First-principles data

Compound  Space group  System  Theory  Wavenumber of the lowest-lying optical phonon at the Brillouin zone centre (negative if imaginary) [cm^-1]
fluorite-type CoSi2  Fm-3m  -0.5% biaxial strain in the (111) plane  GFN1-xTB (tight binding)  310.8
GeSi  R3m  +1% biaxial strain in the (0001) plane, other dimensions held  GGA-PBE  89.77
AsIn$_5$P$_4$  Imm2  -  GFN1-xTB (tight binding)  35.70
CdZnSe2  R3m  -1% biaxial strain in the (0001) plane  DFT-LDA  39.90